| Compound | Symmetry | Case | Theory | Result | experimental value |
|---|---|---|---|---|---|
| NH4I | Imm2 | - | r²SCAN+D3(BJ)-ATM | lowest optical phonon at the zone centre (negative if imaginary) -116.8 cm⁻¹; mean electronic relative permittivity 2.836; long-wavelength refractive index (mean over directions) 1.684 | NH4I (Fm-3m): refractive index 1.703 (single crystal, at 589 nm, 298 K) |
| Co2ZrLaGe2 | P-3m1 | - | DFT (PBEsol) | lowest optical phonon at the zone centre (negative if imaginary) 99.94 cm⁻¹ | - |
| Re2S2SeTe | P3m1 | - | rev-vdW-DF2 | lowest optical phonon at the zone centre (negative if imaginary) 13.94 cm⁻¹ | - |
| Pd8V3Nb | C2/m | constrained to the Ta3NbPd8 lattice | PET-OMat-S (machine-learned potential) | lowest optical phonon at the zone centre (negative if imaginary) 83.91 cm⁻¹ | - |